Calculated properties

* O_i near the SiO2/4H-SiC interface on the polar c-plane faces, 3.1 Å into the amorphous SiO2 from interface 1, the Si face, (0001), of 4H-SiC against SiO2, bonded to 1 O + 1 Si at charge 0, bonded to 2 Si at charge -2: HISS (remark: one site in one model; shallow levels aren't counted) stable charge state at the VBM of 4H-SiC 0.00 e, thermodynamically stable charge state with the Fermi level at the 4H-SiC CBM -2 e